DFT results

| Crystal | Symmetry | System | Functional | Result |
|---|---|---|---|---|
| TiMoN2 | P6_3/mmc, No. 194 | - | GGA-PBEsol | lattice constant a 2.832 Å; lattice constant c 11.08 Å; density 7.416 g/cm³; mean distance to the nearest neighbour 2.133 Å; shortest distance from Mo to its first shell of neighbours 2.162 Å; longest distance from Mo to its first shell of neighbours 2.162 Å |
| TaAsCl | R3m, No. 160 | - | PBE+D3(BJ) | volume 19 Å³/atom |
| B2PN | - | nanosheet, uniaxial Δa/a0 = -1.6%, with a the shortest lattice vector | LAK | ionization energy 4.7 eV |
| NaPd3 | I4/mmm | +3% biaxial strain in the (001) plane, other dimensions held | GGA-PBEsol | computed band gap 0.0 eV |
| ZrVC2 | C2/m, No. 12 | -0.8% [100] uniaxial strain | r²SCAN | computed band gap 0.0 eV |
| Hf3C2 | P6_3/mmc, No. 194 | - | LDA (VWN) | density of states within about 0.2 eV of the Fermi level 0.265 states/eV per atom |
| C5Si | P3m1, No. 156 | (0001) in-plane biaxial strain of +0.75% | PBE0 | computed smallest direct gap 5.147 eV |
| ordered SrHf0.5Ti0.5O3 | Amm2, No. 38 | +2.4% [100] uniaxial strain | r²SCAN | energy relative to the unstrained cell 6.218 meV/atom; uniaxial stress, positive in tension 6.428 GPa |
| Co3Ni2Si10 | C2/m, No. 12 | -1% [010] uniaxial strain | GGA-PBE | lattice constant a 12.63 Å; lattice constant b 3.761 Å; lattice constant c 9.339 Å; density 4.936 g/cm³; mean distance to the nearest neighbour 2.310 Å; shortest distance from Si to its first shell of neighbours 2.295 Å |
| MgSe2 | I4/mmm, No. 139 | - | PBE+D3(BJ) | volume 21 Å³/atom |
| Cs2CuGaI6 | Fm-3m, No. 225 | - | WC | computed band gap 0.0 eV |
| NaAlTe2 | I4/mcm, No. 140 | - | GGA-PBE | volume 30 Å³/atom |